Calculated properties

[LDA] GaSb3As4 (P-3m1, #164): density of states within about 0.2 eV of the Fermi level = 0.392 states/eV per atom
[mBEEF] Co2RuSi2 (I4/mmm, #139), -1% equibiaxial strain in (001): density of states within about 0.2 eV of the Fermi level = 0.975 states/eV per atom, energy relative to the unstrained cell = 2.230 meV/atom, mean in-plane stress, positive in tension = -2.573 GPa
[LDA] V2W2CN (I-4m2, #119), fixed Ti2W2CN cell: density of states within about 0.2 eV of the Fermi level = 0.700 states/eV per atom
[r2SCAN+rVV10] MgNi2Al (P4/mmm, #123), under uniaxial strain of +2.25% in the [110] direction: density of states within about 0.2 eV of the Fermi level = 0.536 states/eV per atom, mean Fermi velocity = 4.949 10⁵ m/s, energy relative to the unstrained cell = 3.223 meV/atom, uniaxial stress, positive in tension = 3.889 GPa
[GGA-PBEsol] W2N (Pnnm): density of states within about 0.2 eV of the Fermi level = 0.540 states/eV per atom, Drude plasma energy (mean over directions) = 5.830 eV, resistivity times mean free path, ρλ (mean over directions) = 8.313 10⁻¹⁶ Ω m²
[LDA] LaYSbO2 (I4mm, #107): density of states within about 0.2 eV of the Fermi level = 0.159 states/eV per atom
[r²SCAN] Ba2SrY (Cmmm, #65): density of states within about 0.2 eV of the Fermi level = 1.244 states/eV per atom, mean Fermi velocity = 2.381 10⁵ m/s, Drude plasma energy (mean over directions) = 2.146 eV, resistivity times mean free path, ρλ (mean over directions) = 32.83 10⁻¹⁶ Ω m²
[rSCAN] V4PtZn (P4/mmm, #123): density of states within about 0.2 eV of the Fermi level = 0.944 states/eV per atom
[GGA-PBEsol] SnC (Imm2, #44), fixed GeC cell: density of states within about 0.2 eV of the Fermi level = 0.151 states/eV per atom
[vdW-DF-C09] PdO2F (C2221, #20), fixed NiO2F cell: density of states within about 0.2 eV of the Fermi level = 0.391 states/eV per atom
[HSE06] Mg4ScAg (P4/mmm, #123): density of states within about 0.2 eV of the Fermi level = 0.440 states/eV per atom
[r²SCAN] ZnNiGaAl (P4mm, #99): density of states within about 0.2 eV of the Fermi level = 0.292 states/eV per atom, mean Fermi velocity = 7.628 10⁵ m/s, Drude plasma energy (mean over directions) = 6.632 eV, Drude plasma energy (in the basal plane) = 7.240 eV, Drude plasma energy (along c) = 5.208 eV, resistivity times mean free path, ρλ (mean over directions) = 10.01 10⁻¹⁶ Ω m²